[r2SCAN meta-GGA] Ca2NiZn4Ga3 in P-4m2: real part ε1 of the complex permittivity for 633 nm light = -6.8, imaginary part of the dielectric function at 633 nm = 15
[r2SCAN+rVV10] Ba4As2P in I-42d: atomic volume = 34.1 A^3/atom
[r2SCAN+rVV10] KNbOBr2Cl2 in C2: magnitude of e²qQ/h at the Cl site = 16.1 MHz, highest NQR transition frequency for Cl = 8.31 MHz
[r2SCAN meta-GGA] Sr2Cu2Zn3 in C2/m: average partial charge on strontium by Bader partitioning = 1.26 e, average partial charge on copper by Bader partitioning = -0.65 e, average partial charge on zinc by Bader partitioning = -0.40 e
[HSE06 hybrid DFT] trizinc diarsenide (Zn3As2) in P4_2/nmc: calculated VBM–CBM gap = 0.62 eV; vs experiment: Zn3As2 (α): band gap = 0.93 eV (298 K)
[HSE06 hybrid DFT] CdIn2CrCl6 in I4/m: calculated Eg^dir = 2.88 eV
[r2SCAN meta-GGA] CaYPtGa in Amm2: mean Bader basin volume V_Bader of Ca = 14.5 Å3, mean Bader basin volume V_Bader of Y = 17.4 Å3, mean Bader basin volume V_Bader of Pt = 34.2 Å3, mean Bader basin volume V_Bader of Ga = 28.3 Å3
[r2SCAN meta-GGA] YbThGe2O7 in C2: calculated VBM–CBM gap = 0.00 eV
[r2SCAN meta-GGA] EuY3(PO4)4 in Cm: density of states effective mass for electrons = 20 m₀, 300 K effective density of conduction-band states NC = 2.3e+21 cm^-3, separation between the lowest conduction band and the next one of the same spin = 3.74 eV, hole effective mass = 39 m₀, hole DOS mass mdh = 17 m₀, valence band effective density of states Nv at 300 K = 1.7e+21 cm^-3
[r2SCAN+rVV10] Nd2Bi in I4/mmm: interband ε2 at 3 eV = 11, interband ε2 at 5 eV = 11
[r2SCAN meta-GGA] La4Ag3Au in P4/mmm: plasma energy ħω_p = 4.68 eV, square root of the mean-square Fermi velocity = 5.63 ×10⁵ m/s, product of electrical resistivity ρ and carrier mean free path λ = 13.3 ×10⁻¹⁶ Ω m², smallest principal plasma frequency = 4.17 eV, plasma frequency along the direction where it is highest = 4.92 eV, product of bulk resistivity and mean free path (ρ0λ) along the optimal axis = 12.0 ×10⁻¹⁶ Ω m²
[r2SCAN meta-GGA] Ca12MgPd5 in Immm: number of electrons in occupied 4d states per Pd atom = 9.7, occupied Pd 4d band center relative to the Fermi level = -2.91 eV
[r2SCAN+rVV10] RaSr2Sb2 in P-3m1: conduction-band effective mass = 0.64 m₀
[r2SCAN meta-GGA] BaMnAgAs2 in I-4m2: plasma energy ħω_p = 2.93 eV, square root of the mean-square Fermi velocity = 5.54 ×10⁵ m/s, product of electrical resistivity ρ and carrier mean free path λ = 32.5 ×10⁻¹⁶ Ω m², smallest principal plasma frequency = 2.33 eV, plasma frequency along the direction where it is highest = 3.19 eV, product of bulk resistivity and mean free path (ρ0λ) along the optimal axis = 27.8 ×10⁻¹⁶ Ω m²
[r2SCAN meta-GGA] V2Ni5Ir2 in P-1: formation enthalpy = -0.21 eV per atom
[r2SCAN meta-GGA] SrCaPd4Ge2 in P-6m2: magnitude of e²qQ/h at the Ca site = 2.58 MHz, highest NQR transition frequency for Ca = 0.553 MHz, principal component of the electric field gradient at the germanium site = 10.0 ×10²¹ V/m², EFG asymmetry parameter η at the Ge site = 0.00, magnitude of e²qQ/h at the Ge site = 47.4 MHz, highest NQR transition frequency for Ge = 7.90 MHz
[r2SCAN meta-GGA] La2Pd4InSn in P-3m1: atomic volume = 22.1 A^3/atom
[r2SCAN+rVV10] AuUI6 in C2/m: formation enthalpy = -0.65 eV per atom
[r2SCAN meta-GGA] Hf3MnFe8 in R3m: density of states at the Fermi energy = 0.37 per eV per atom
[r2SCAN meta-GGA] La2Rh4IrSb3 in P-4m2: atomic volume = 21.0 A^3/atom
[r2SCAN meta-GGA] Ca2HfTiP4 in P2/m: DOS at the Fermi level (SOC included) = 0.15 per eV per atom, cohesive energy including spin-orbit coupling = 4.89 eV per atom
[r2SCAN meta-GGA] Co2PdGa3 in P4/mmm: interband ε2 at 0.5 eV = 37, interband ε2 at 0.75 eV = 18, interband ε2 at 1 eV = 9.8, interband ε2 at 1.25 eV = 7.4, interband ε2 at 1.5 eV = 8.1, interband ε2 at 2 eV = 11
[r2SCAN+rVV10] K2AgNbTe4 in Fddd: number of electrons in occupied 5s states per Te atom = 1.8, Te 5s-band center vs. VBM (occupied states) = -10.49 eV, number of electrons in occupied 5p states per Te atom = 4.6, Te 5p-band center vs. VBM (occupied states) = -1.89 eV
[r2SCAN meta-GGA] Ag2Sn2Bi in P4/mbm: spectral width of the hyperbolic regime = 0.00 eV, ⟨ε2^inter⟩ (800–2500 nm) = 85